Calculated properties

Q: What does r²SCAN+rVV10 with the gap of HSE06, with independent particles give for Si4B30As4P (P-1)?
A: The max. principal optical refractive index extrapolated to zero photon energy is 2.80 and the E0 (Wemple-DiDomenico model) is 6.6 eV.